Computed values

Crystal  Symmetry  Functional  Remark  Result
Mg4SnO5  C2  r²SCAN+rVV10  -  net moment 0.00 μB per atom
orthorhombic ScMnAl8  Amm2  r2SCAN meta-GGA  -  shear modulus 40 GPa; Young's modulus 105 GPa
orthorhombic ZrSbAs  Cmcm  r²SCAN+rVV10  -  energy of formation -0.59 eV per atom
tetragonal MgAg4Bi2  P42/mnm  r²SCAN+rVV10  -  net moment 0.00 μB per atom
rhombohedral cobalt tetrafluoride (CoF4)  R-3m  r²SCAN+U  -  calculated least direct gap 0.72 eV
BaLaMnF7  P21/c  HSE06 hybrid DFT  -  volume 15.1 Å³ per atom
orthorhombic MnFeHfN3  Pmm2  r2SCAN meta-GGA  -  energy of formation -0.88 eV per atom
orthorhombic ZrTaN3  Pba2  r2SCAN meta-GGA  -  volume 12.3 Å³ per atom
cubic Fr2LiInCl6  Fm-3m  HSEsol  -  volume 27.3 Å³ per atom
cubic Pu5AgHg2  Pn-3m  r2SCAN meta-GGA  the magnetic order is undecided  largest atomic moment 5.72 μB; magnetisation 0.00 T; size of the spin polarisation at Fermi level 0.00 %; lead of parallel spins over the best other order -2 meV per magnetic atom
monoclinic Li2MgAs2  C2/m  r²SCAN+rVV10  -  energy of formation -0.66 eV per atom
rhombohedral Ga2RuO5  R-3m  r2SCAN meta-GGA  -  energy of formation -1.53 eV per atom
monoclinic AgHgCl4  P21/c  r²SCAN+rVV10  -  largest atomic moment 0.37 μB; magnetisation 0.00 T; lead of parallel spins over the best other order -16 meV per magnetic atom
trigonal Ni2Cu (01-12) surface  P-3m1  r2SCAN meta-GGA  -  surface energy 2.12 J/m²
La2NiSnS6  P21/c  r²SCAN+rVV10  -  largest atomic moment 1.41 μB; magnetisation 0.00 T; lead of parallel spins over the best other order -4 meV per magnetic atom
tetragonal Li2AgSiO4  P42/m  r2SCAN meta-GGA  -  net moment 0.00 μB per atom